Simulation summary

Within LDA, NiCu₃ (010) (space group C2/m, monoclinic) (5.0 Å film) (remark: doubtful: it includes the strain energy of another functional's geometry) is found to have a surface energy of 2.33 J m⁻². Within PET-OMat-S (machine-learned potential), hexagonal gallium monophosphide (101̄0) (13.4 Å film) is found to have a surface energy of 0.65 J m⁻². Experiment gives GaP (F-43m) a surface energy of 1.5 J/m² (single crystal, (110) face, indentation bend fracture). A (110) slab of metacinnabar (mercury(II) sulfide) (22.9 Å film) was studied in r2SCAN, where its surface energy equals 0.23 J m⁻². Within PBE+rVV10L, MgBi₂TiO₆ (112̄0) (space group R3̄, rhombohedral) (11.3 Å film) (remark: doubtful: it includes the strain energy of another functional's geometry) is found to have a surface energy of 1.02 J m⁻². Within PBEsol, ZnPt (001) (space group P2₁3, cubic) (7.3 Å film) is found to have a surface energy of 1.49 J m⁻². The (11-20) surface of BaGeF6 (space group R-3m) (7.5 Å film) was studied in PBE+D3, where its surface energy equals 0.34 J m⁻². CuAl₆ (100) (space group C2/m, monoclinic) (8.9 Å film) was studied in PET-OMAD-S (machine-learned potential), where its surface energy equals 1.10 J m⁻². Within PET-OMAD-S (machine-learned potential), HfNb₂C₃ (100) (space group C2/m, monoclinic) (14.4 Å film) is found to have a surface energy of 3.39 J m⁻². Within PET-OMAD-S (machine-learned potential), the (110) surface of zinc-blende BP (space group F-43m) (6.4 Å film) is found to have a surface energy of 2.23 J m⁻². Within MACE-MPA-0 (machine-learned potential), FeB-type zirconium monogermanide (100) (3.5 Å film) is found to have a surface energy of 1.82 J m⁻². The (110) surface of zinc-blende GaSb (space group F-43m) (11.0 Å film) was studied in PBEsol (remark: doubtful: it includes the strain energy of another functional's geometry), where its surface energy equals 0.58 J m⁻². Within EAM (force field), the (0001) surface of 4H-Ag (space group P63/mmc) (16.3 Å film) is found to have a surface energy of 0.62 J m⁻². Measurements on Ag (Fm-3m) find a mean surface energy of 1.14 J/m². Within PBE, TaNiAl₂ (100) (space group I4̄m2, tetragonal) (9.4 Å film) (remark: doubtful: it includes the strain energy of another functional's geometry) is found to have a surface energy of 1.88 J m⁻². PtCu₅ (101̄0) (space group P3̄m1, trigonal) (4.5 Å film) was studied in PET-OMat-S (machine-learned potential), where its surface energy equals 1.63 J m⁻². Na₂LiGaAs₂ (110) (space group Cmce, orthorhombic) (9.2 Å film) was studied in MACE-MPA-0 (machine-learned potential), where its surface energy equals 0.51 J m⁻². The (100) surface of ZrO2 (space group P42/nmc) (3.6 Å film) was studied in PBE (remark: doubtful: it includes the strain energy of another functional's geometry), where its surface energy equals 0.83 J m⁻². Measurements on ZrO2 (tetragonal, P42/nmc) find a mean surface energy of 0.9 J/m² (nanostructure, surface enthalpy, nanocrystalline samples, area from XRD crystallite size, oxide melt solution calorimetry). SnGe₂Te₃ (010) (space group Cm, monoclinic) (8.6 Å film) was studied in PBE, where its surface energy equals 0.18 J m⁻². Within MACE-MPA-0+D3(BJ) (machine-learned potential), a (010) slab of bismuth orthoniobate (BiNbO₄) (space group P2/c, monoclinic) (5.7 Å film) is found to have a surface energy of 0.64 J m⁻². Within CHGNet 0.3.0 (machine-learned potential), FeNiB₂ (010) (space group Amm2, orthorhombic) (4.4 Å film) is found to have a surface energy of 1.70 J m⁻². Ru₂CoNi₃Al₆ (010) (space group Cmmm, orthorhombic) (6.2 Å film) was studied in PBE, where its surface energy equals 1.82 J m⁻². Within r2SCAN, the (11-20) surface of MgSiN2 (space group P3m1) (7.7 Å film) is found to have a surface energy of 1.07 J m⁻². Within revPBE, NaCl-type yttrium monoantimonide (001) (12.4 Å film) (remark: doubtful: it includes the strain energy of another functional's geometry) is found to have a surface energy of 0.46 J m⁻². Within PBEsol, ZrCuSiP (100) (space group P4/nmm, tetragonal) (7.1 Å film) is found to have a surface energy of 2.01 J m⁻². Within RPBE, hcp zinc metal (101̄0) (6.8 Å film) (remark: doubtful: it includes the strain energy of another functional's geometry) is found to have a surface energy of 0.41 J m⁻². In experiments on Zn (P63/mmc), the mean surface energy is 0.83 J/m² (solid at melting point).